Au at an W site in a-W2C (average over sites) was studied in PBEsol on r2SCAN geometries (remark: not checked against measurements; a learned potential made the glass; only 1 site gave a value; sites were chosen for an easy hop of the host's atom), where its binding energy to a neighbouring W vacancy (positive if they attract) equals -0.74 eV and its activation energy of the vacancy hop relative to W's own (barrier difference less binding) equals 0.74 eV.

Ga at an W site in a-W2N (average over sites) was studied in RPBE on r2SCAN geometries (remark: not checked against measurements; a learned potential made the glass; sites were chosen for an easy hop of the host's atom), where its binding energy to a neighbouring W vacancy (positive if they attract) equals 0.10 eV.

Within RPBE on r2SCAN geometries, Mo at an W site in a-W4N (average over sites) (remark: not checked against measurements; a learned potential made the glass; some hops differ from the host atom's; sites were chosen for an easy hop of the host's atom) is found to have a binding energy to a neighbouring W vacancy (positive if they attract) of 0.02 eV and an activation energy of the vacancy hop relative to W's own (barrier difference less binding) of -0.16 eV.

Ti on W's site in amorphous W2N (mean over sites) was studied in r2SCAN meta-GGA (remark: not checked against measurements; a learned potential made the glass; sites were chosen for an easy hop of the host's atom), where its binding energy to a neighbouring W vacancy (positive if they attract) equals 0.03 eV and its activation energy of the vacancy hop relative to W's own (barrier difference less binding) equals -0.99 eV.

Au on W's site in amorphous WN (mean over sites) was studied in r2SCAN meta-GGA (remark: not checked against measurements; a learned potential made the glass; some hops differ from the host atom's; only 2 sites gave a value; sites were chosen for an easy hop of the host's atom), where its binding energy to a neighbouring W vacancy (positive if they attract) equals -0.44 eV.

B on W's site in amorphous WN (mean over sites) was studied in PBEsol on r2SCAN geometries (remark: not checked against measurements; a learned potential made the glass; some hops differ from the host atom's; sites were chosen for an easy hop of the host's atom), where its binding energy to a neighbouring W vacancy (positive if they attract) equals 0.44 eV.

Li at an W site in a-WN (average over sites) was studied in PBEsol on r2SCAN geometries (remark: not checked against measurements; a learned potential made the glass; only 1 site gave a value; sites were chosen for an easy hop of the host's atom), where its binding energy to a neighbouring W vacancy (positive if they attract) equals -0.74 eV.

Within RPBE on r2SCAN geometries, Ir at an W site in a-W64B20N16 (average over sites) (remark: not checked against measurements; a learned potential made the glass; sites were chosen for an easy hop of the host's atom) is found to have a binding energy to a neighbouring W vacancy (positive if they attract) of 0.14 eV, a barrier to hop into a neighbouring W vacancy of 0.72 eV and an activation energy of the vacancy hop relative to W's own (barrier difference less binding) of -0.17 eV.